Computed values

formula, symmetry, system, theory, remark, result
Ti3Nb on amorphous Al2O3, -, -, r2SCAN with HSE06 band edges, a learned potential made the glass; doubtful, p-SBH 4.62 eV
Ga/HfSiO4 gate stack, -, -, r2SCAN with HSE06 band edges, a learned potential made the glass; doubtful, p-SBH 4.53 eV
trigonal SnSe2(0001) deposited on tetragonal SrTiN2(001), -, -, r2SCAN+rVV10 with HSE06 band edges, -, Ev(SnSe2) - Ev(SrTiN2) -0.624 eV; Ec(SnSe2) - Ec(SrTiN2) -1.27 eV
tetragonal TaMoN(001) grown on cubic CdTe(100), -, -, r2SCAN+rVV10, -, minimum distance across the interface d_min 2.45 Å; interface dipole (ID) -0.996 eV
TiSi on ZnS(001), -, -, r2SCAN with HSE06 band edges, this method failed a lab check: a barrier's change between two contacts on one III–V crystal; this method failed a lab check: a barrier's change between two nitrides or other such compounds on Si or Ge, n-SBH 1.09 eV; p-SBH 2.27 eV
cubic LaSn3(110) grown on hexagonal Ru(10-11), -, -, r2SCAN+rVV10, -, work of separation per unit area 3.25 J m-2; minimum distance across the interface d_min 2.61 Å; Φ(LaSn3) − Φ(Ru) -0.721 eV
Fm-3m Ca(100) on R-3c CaCO3(10-14), -, -, r2SCAN+rVV10, -, minimum distance across the interface d_min 2.36 Å; interface dipole (ID) 1.24 eV
hexagonal VB2(10-12) grown on zinc-blende AlSb(110), -, -, r2SCAN+rVV10, -, minimum distance across the interface d_min 2.13 Å; interface dipole (ID) -0.612 eV
"L12 NbIr3(100)/hexagonal MgTe(10-10) interface, coincidence cell 2", -, -, r2SCAN+rVV10 with HSE06 band edges, this method failed a lab check: a barrier's change between two metals on one substrate, n-SBH 1.92 eV; p-SBH 1.19 eV
trigonal SrMg2Sb2(0001) deposited on rhombohedral YI3(0001), -, -, r2SCAN+rVV10 with HSE06 band edges, -, Ev(SrMg2Sb2) - Ev(YI3) 2.54 eV; Ec(SrMg2Sb2) - Ec(YI3) 0.457 eV
Ni12MnSb3, #123, -, r2SCAN, -, elastic shear modulus 79 GPa; Young's modulus E 208 GPa
CsLaCdSe3, Cmcm, -, r2SCAN+rVV10, -, volumetric mass density 5.15 g/cc; decomposition energy (negative if stable) -7 meV per atom; energy of cohesion 4.06 eV per atom
cubic CuBr(110) deposited on rhombohedral Ga7Te10(01-12), -, -, r2SCAN+rVV10 with HSE06 band edges, -, Ev(CuBr) - Ev(Ga7Te10) -0.250 eV; Ec(CuBr) - Ec(Ga7Te10) 0.450 eV
Ni2Mn, #141, (001)-oriented surface, r2SCAN, -, workfunction 4.5 eV
A15 Nb3Au(110) grown on cubic ScNiBi(110), -, -, r2SCAN+rVV10, this method failed a lab check: work of separation, work of separation per unit area 2.71 J m-2
AlHf/HfO2 gate stack, -, -, r2SCAN, a learned potential made the glass, metal work function after separation from the dielectric 3.76 eV; unrelaxed interfacial separation energy per unit area 2.80 J m-2